DFT results

| Formula | Space group | Theory | Remark | Enthalpy of mixing ΔH_mix from the P63/mmc end members HfS and FeS [meV per atom] |
|---|---|---|---|---|
| HfFe5S6 | P-31m | r2SCAN meta-GGA | not the ground state; doubtful: the cell and its end members may not have kept one structure | -159.9 |